With r²SCAN, we obtain for CaLa2Bi2 (Pnma) (no spin) a density of 6.66 g/cm³, a cohesive energy of 3.87 eV/atom and a states at Fermi level of 1.113 per eV per atom.

Measurements on MgTiO3 (R-3) find a density of 3.91 g/cm³ (single crystal, synthetic crystals, specific gravity). Calculations on geikielite (MgTiO3) (R-3) with r²SCAN yield a density of 3.91 g/cm³, an energy above competing phases of -20 meV/atom and a cohesive energy of 6.22 eV/atom.

With r²SCAN, we obtain for Cu₄MnS₄ (I4̄2m) a density of 4.79 g/cm³, an energy above competing phases of 16 meV/atom, a cohesive energy of 3.85 eV/atom and a states at Fermi level of 0.37 per eV per atom.

With r²SCAN+rVV10, we obtain for Y₂SiSe (I4₁/amd) a density of 4.84 g/cm³, an energy above competing phases of 17 meV/atom, a cohesive energy of 5.60 eV/atom and a states at Fermi level of 0.14 per eV per atom.

Calculations on CdSbP (C2) with r²SCAN+rVV10 yield a density of 5.58 g/cm³, an energy above competing phases of 64 meV/atom and a cohesive energy of 2.60 eV/atom.

With r²SCAN, we obtain for Sr₂ZnMoO₆ (P2₁/c) a density of 5.78 g/cm³, an energy above competing phases of 1 meV/atom and a cohesive energy of 5.35 eV/atom.

Calculations on Sr-gehlenite (Sr₂Al₂SiO₇) (Cmm2) with r²SCAN yield a density of 3.78 g/cm³, an energy above competing phases of 22 meV/atom and a cohesive energy of 6.25 eV/atom.

Calculations on 4H-BaRuO₃ (P6₃/mmc) (ISPIN = 1) with r²SCAN yield a density of 7.06 g/cm³, a cohesive energy of 5.39 eV/atom and a states at Fermi level of 0.674 per eV per atom.

With r²SCAN, we obtain for LiSr₂Cu₂ (Cmmm) a density of 3.64 g/cm³, an energy above competing phases of 43 meV/atom, a cohesive energy of 2.61 eV/atom and a states at Fermi level of 0.55 per eV per atom.

Calculations on MgZr₂Ag (P4mm) with r²SCAN yield a density of 6.15 g/cm³, an energy above competing phases of 8 meV/atom, a cohesive energy of 4.09 eV/atom and a states at Fermi level of 0.54 per eV per atom.

Calculations on KAlTe₂ (I4/mcm) with r²SCAN yield a density of 4.07 g/cm³, an energy above competing phases of -68 meV/atom and a cohesive energy of 3.21 eV/atom.

As measured, Fe2TiO5 (Cmcm) has a density of 4.406 g/cm³ (pseudobrookite, X-ray). Calculations on Fe₂TiO₅ (Cmcm) with r²SCAN+U yield a density of 4.34 g/cm³ and an energy above competing phases of 28 meV/atom.

With r²SCAN, we obtain for BaMgSn2O6 (P4/mmm) a density of 6.17 g/cm³, an energy above competing phases of 333 meV/atom and a cohesive energy of 4.76 eV/atom.

With r²SCAN+rVV10, we obtain for InGaSeS₂ (R3m) a density of 4.72 g/cm³, an energy above competing phases of 40 meV/atom and a cohesive energy of 3.64 eV/atom.

Calculations on Sr₃BiN (Pm3̄m) with r²SCAN yield a density of 5.66 g/cm³, an energy above competing phases of -167 meV/atom and a cohesive energy of 3.56 eV/atom.

Calculations on NdMn₂Ge₂ (I4/mmm) with r²SCAN yield a density of 6.97 g/cm³, an energy above competing phases of -123 meV/atom and a states at Fermi level of 0.45 per eV per atom.